First-principles data

| crystal | case | method | remark | dissociation energy at 0 K [eV] |
|---|---|---|---|---|
| gas-phase dissociation C4F10⁻ (much stretched) → n-C3F7 + CF3⁻ | parent molecule: decafluorobutane | ωB97M-V//ωB97X-D3(BJ) | not checked against measurements | 2.12 |
| unimolecular decomposition of the isolated MoCl(CO)₂ cation to MoCl(CO) + CO⁺ | - | ωB97M-V//ωB97X-D3(BJ) | not checked against measurements; a ground state's spin is unsure | 7.58 |
| the gas-phase dissociation Ti(SMe)4⁻ → Ti(SMe)3 + SMe⁻ | - | ωB97M-V//ωB97X-D3(BJ) | not checked against measurements | 3.23 |
| gas-phase dissociation CoMe(CO)4⁺ → CoMe(CO)3 + CO⁺ | - | ωB97M-V//ωB97X-D3(BJ) | not checked against measurements; the double hybrid and the other functionals disagree; a ground state's spin is unsure | 7.94 |
| gas-phase fragmentation of the GeCl₂(OH)₂⁻ anion to GeCl(OH)₂⁻ and atomic chlorine | - | ωB97M-V//ωB97X-D3(BJ) | not checked against measurements | 2.21 |
| gas-phase decomposition of the Ru(CO)₃(PF₃)⁻ anion to PF₃⁻ and neutral Ru(CO)₃ | - | ωB97M-V//ωB97X-D3(BJ) | not checked against measurements | 4.04 |
| gas-phase dissociation BCl(OtBu)⁻ (in loosely held pieces) → BCl⁻ + OtBu | - | ωB97M-V//ωB97X-D3(BJ) | not checked against measurements | 5.65 |
| gas-phase elimination of an atomic oxygen anion from IrOF₄⁻ to leave IrF₄ | - | ωB97M-V//ωB97X-D3(BJ) | not checked against measurements; unsure, as CCSD(T) disagrees | 5.61 |
| gas-phase dissociation GaMe(OMe)⁺ → Ga(OMe)⁺ + CH3 | - | ωB97M-V//ωB97X-D3(BJ) | not checked against measurements | 3.20 |
| the gas-phase dissociation InH2(iPr)⁺ → InH2⁺ + iPr | - | ωB97M-V//ωB97X-D3(BJ) | not checked against measurements | 1.17 |
| gas-phase dissociation PO(OMe)⁻ → PO⁻ + OCH3 | - | ωB97M-V//ωB97X-D3(BJ) | not checked against measurements | 3.47 |
| gas-phase elimination of an atomic fluorine anion from WF₃Cl⁻ to leave WF₂Cl | - | ωB97M-V//ωB97X-D3(BJ) | not checked against measurements | 4.23 |
| gas-phase Cl-loss channel [GaCl(OH₂)]⁺ → [Ga(OH₂)]⁺ + Cl | - | ωB97M-V//ωB97X-D3(BJ) | not checked against measurements | 1.27 |
| gas-phase elimination of an atomic fluorine anion from VOF₃⁻ to leave VOF₂ | - | ωB97M-V//ωB97X-D3(BJ) | not checked against measurements | 4.37 |
| gas-phase dissociation GeMe(OMe)⁻ → GeMe⁻ + OCH3 | - | ωB97M-V//ωB97X-D3(BJ) | not checked against measurements | 3.43 |
| gas-phase fragmentation of the RuCl₂(OH)⁻ anion to RuCl(OH)⁻ and atomic chlorine | - | ωB97M-V//ωB97X-D3(BJ) | not checked against measurements | 3.58 |